{"compound": "VNi4Pt4", "space_group": "I4/mmm", "method": "r2SCAN + spin-orbit coupling", "orbital moment of Ni for c-axis magnetisation [Bohr magnetons]": 0.025, "orbital moment of Pt for c-axis magnetisation [Bohr magnetons]": 0.039, "orbital magnetic moment of nickel with spins along [110] [Bohr magnetons]": 0.004, "orbital magnetic moment of platinum with spins along [110] [Bohr magnetons]": 0.054}